With MACE-MPA-0 (machine-learned potential), we obtain for ZnV2O4 (space group I41/amd) (+1% biaxial strain in the (100) plane) a strain energy E$_s$ of 1.636 meV/atom and a ⟨σ$_∥$⟩ (tension positive) of 2.315 GPa.
With DFT (r2SCAN), we obtain for In$_2$B$_2$Al$_3$As$_7$ (space group R3m, no. 160) ((0001) biaxial strain, ε = -2%) a strain energy E$_s$ of 8.740 meV/atom and a ⟨σ$_∥$⟩ (tension positive) of -3.267 GPa.
With DFT (PBEsol), we obtain for Sc$_2$GaF$_9$ (space group P$\bar{3}$m1, no. 164) (ε_[0001] = -2.4%, uniaxial) a strain energy E$_s$ of 1.721 meV/atom and a σ$_{uniaxial}$ (tensile > 0) of -1.455 GPa.
With DFT (r2SCAN), we obtain for barium hafnium niobium oxide (Ba2HfNbO6) (space group Fm-3m, No. 225) (+3% biaxial strain in the (111) plane) (remark: doubtful) a strain energy E$_s$ of 23.50 meV/atom.
Calculations on GeSe (space group P6$_3$/mmc, no. 194) ((10$\bar{1}$0) biaxial strain, ε = +2.4%) with MACE-MPA-0 (machine-learned potential) yield a strain energy E$_s$ of 8.859 meV/atom and a ⟨σ$_∥$⟩ (tension positive) of 2.472 GPa.
With PET-OMat-S (machine-learned potential), we obtain for Sc$_3$Se$_2$S$_2$ (space group C2/m, no. 12) (uniaxial ε_[010] = +2%, ε$_⊥$ = 0) a strain energy E$_s$ of 2.898 meV/atom and a σ$_{uniaxial}$ (tensile > 0) of 2.058 GPa.
With DFT (r2SCAN), we obtain for InGa3P2Sb2 (space group Cmm2) (+3% uniaxial strain along [100]) a strain energy E$_s$ of 6.482 meV/atom and a σ$_{uniaxial}$ (tensile > 0) of 2.673 GPa.
With optB88-vdW, we obtain for TiPtS2Se2 (space group P-3m1) (-1.5% biaxial strain in the (11-20) plane) a strain energy E$_s$ of 2.688 meV/atom and a ⟨σ$_∥$⟩ (tension positive) of -1.395 GPa.
With r2SCAN+rVV10, we obtain for Cu$_2$CrSe$_4$ (space group I$\bar{4}$2m, no. 121) (uniaxial ε_[001] = +2%, ε$_⊥$ = 0) a strain energy E$_s$ of 0.754 meV/atom and a σ$_{uniaxial}$ (tensile > 0) of 0.611 GPa.
Calculations on Cd$_3$In (space group Pm$\bar{3}$m, no. 221) ((001) biaxial strain, ε = +0.8%) with DFT (PBEsol) (remark: doubtful) yield a strain energy E$_s$ of 0.151 meV/atom.
With MACE-MPA-0 (machine-learned potential), we obtain for Nb$_5$Si$_3$ (space group I4/mcm, no. 140) ((110) biaxial strain, ε = -2.4%) a strain energy E$_s$ of 26.92 meV/atom and a ⟨σ$_∥$⟩ (tension positive) of -11.48 GPa.
With MACE-MPA-0 (machine-learned potential), we obtain for La$_2$CuN$_3$ (space group Immm, no. 71) ((100) biaxial strain, ε = +2.4%) a strain energy E$_s$ of 14.64 meV/atom and a ⟨σ$_∥$⟩ (tension positive) of 6.273 GPa.